Computed values

When SnBa2SbO6 (space group No. 225) is calculated with r2SCAN meta-GGA, the Ba-5d N(E_F) per eV per Ba atom is 0.003, the Sn-5s N(E_F) per eV per Sn atom is 0.091, the Sn-5p N(E_F) per eV per Sn atom is 0.063, the Sb-5s N(E_F) per eV per Sb atom is 0.24, the Sb-5p N(E_F) per eV per Sb atom is 0.021 and the O-2p N(E_F) per eV per O atom is 0.050.